DFT results

Task: estimate the r2SCAN result for calcium fluoride (CaF2) (Fm-3m, no. 225) (remark: doubtful: two programs disagree under PBEsol).
Answer: mean lattice thermal conductivity at 300 K with a single isotope of each element 12.47 W/(m K)

Task: estimate the HISS result for manganese hafnium bromide (MnHfBr6) (R-3, no. 148) (constrained to the MnPtBr6 lattice).
Answer: net magnetic moment 0.0 μB per atom